First-principles data

[DFT-PBEsol] FeSi-type cobalt monosilicide: volume = 10.5 Å³ per atom
[mBEEF] Te2SeSO8 (Cm), -2.4% uniaxial strain along [100]: hole mass (harmonic mean over directions) = 3.317 m_e
[vdW-DF-cx] calcium niobium nitride (Ca3NbN3) (Cmcm, No. 63): volume = 16.8 Å³ per atom
[PBEsol+DMFT] nickel (Pm-3n, No. 223): largest lasting moment of a d shell in the paramagnet = 0.382 μB, largest instantaneous moment of a d shell = 1.041 μB, mass enhancement of the quasiparticles = 2.522
[DFT-PBEsol] potassium zirconium tantalum sulfide (K2ZrTaS6) (Fm-3m, No. 225): bulk modulus = 77 GPa
[MACE-MPA-0 (machine-learned potential)] Mo2As2P (Amm2, No. 38): energy relative to the Imm2 order with 30% unlike pairs = -87.09 meV/atom
[hybrid DFT (HSE06)] trilead tetraoxide (Pbam, No. 55), biaxially strained by +0.5% in the (001) plane: longest distance from Pb to its first shell of neighbours = 3.226 Å, strain normal to the (001) plane = -0.136 %
[hybrid DFT (HSE06)] ZrTiFe2Ir2In2 (P-4m2, No. 115): theoretical smallest direct gap = 1.081 eV